Calculated properties

formula & case & functional & initial-state length of the breaking In–C bond [Å] \\
\hline
InN(0001) surface with spectator H adatoms away from the reaction site & reaction C2H5* → C2H5(g) (desorption of a radical) at a surface In atom, H coverage of 3/4 monolayer, adjacent In-H group, surface supercell of 1.30 nm² & r2SCAN+rVV10 & 2.20 \\